DFT (r2SCAN) gives cubic silicon carbide in F4̄3m, #216 (under (110)[11̄0] shear, all other stress components relaxed) an initial shear modulus of 141 GPa.
DD-PBE0 on HSE06 geometries gives the O–Zr complex (Oᵢ–Zr_Hf) in m-hafnium oxide (-1 charge state, S = 1/2, symmetry close to C1) (remark: this charge is never the stable one) a summed spin population Σρ(Hf) of -0.03 electrons, a summed spin population Σρ(O) of 1.04 electrons and a summed spin population Σρ(Zr) of 0.00 electrons.
DD-PBE0 on HSE06 geometries gives Hf on Al's site next to Sc on Al's site in wurtzite AlN in P63mc (charge -1, spin 1, about Cs symmetry, nucleus: Al with 4 N at 1.84 to 1.89 Å, 3.24 Å from the atom with the most spin, mean of 2 alike) an e²qQ/h of ²⁷Al of 2.71 MHz and a net spin within the atom's Voronoi cell of 0.011 electrons.
r2SCAN+rVV10 predicts that the band of the torsion of OH bonded to Si (mixed with the antisymmetric Ru-C stretch of C bonded to O and Ru; one mode per cell) at the reacting site after the step Ru(chd)(CO)3 → Ru(chd)(CO)2* + CO (chd = 1,3-cyclohexadiene) on Q³ α-cristobalite SiO₂(101) surface (4.9 SiOH nm⁻²) (lateral cell size 1.6 nm²) (remark: the product may have lower forms) has a weight of the assigned motion in the band of 46 %.
DFT (PBEsol) predicts that randomly placed Mg atoms on Rh sites in Rh in Fm-3m (5.8 per 100 lattice sites) has an electronic density of states at the Fermi energy, N(EF) of 1.2 states/(eV atom).
harmonic transition-state theory on r2SCAN+rVV10//rev-vdW-DF2 gives the reaction ZrCl* + H* → Zr* + HCl* on Al-terminated D023-ZrAl3(110) (remark: the same calculation in rev-vdW-DF2 missed its lab check on barriers; no saddle was found on the path) a log10 of the backward rate constant in site⁻¹ s⁻¹ at 300 °C and unit coverages of 13.1.
rev-vdW-DF2 predicts that the reaction Sc(Me-amd)Cp2* → Sc(CH3NC(CH3)NCH2)Cp2* + H* on Al/Sc-terminated Al3Sc(111) precovered with 10.3 Sc per nm² (2.03 nm² cell, Me-amd: N,N'-dimethylacetamidinate) (remark: this method missed its lab check on clean surfaces' barriers; the clean surface was searched harder than the layer; it binds differently on the clean surface; further bonds break past the saddle) has a transition-state destabilisation relative to the clean surface, both energies referenced to the gas (positive = less stable) of -4.02 eV.
DFT (PBEsol) gives the band of the antisymmetric deformation of CH3 bonded to Al (2 modes per cell) at the reacting site before the step Cl* + AlMe2* → AlMe2Cl (earlier: AlMe2Cl monomer dissociates at its bond to Cl) on adsorbate-free Ir(111) (lateral cell size 1.0 nm²) (remark: not checked against measurements) an IIR per cell (E ⊥ surface) of 0.1 km/mol.